When ordered Ge<sub>0.2</sub>Si<sub>0.8</sub>C (I-4m2, No. 119) is calculated with DFT-r2SCAN, the V/N is 10.6 Å³/atom.
When Mg<sub>6</sub>TeS<sub>5</sub> (Cm, No. 8) is calculated with DFT-HSE06, the theoretical VBM–CBM gap is 3.59 eV.
When Cs₂FrI₃Cl₆ (C2/m) is calculated with DFT-r2SCAN, the average distance from Fr to its 8 nearest neighbors is 3.728 Å and the average distance from Cs to its 8 nearest neighbors is 3.699 Å.
When Hf<sub>2</sub>PbSrS<sub>6</sub> (Imm2, No. 44) is calculated with DFT-r2SCAN, the V/N is 23.6 Å³/atom.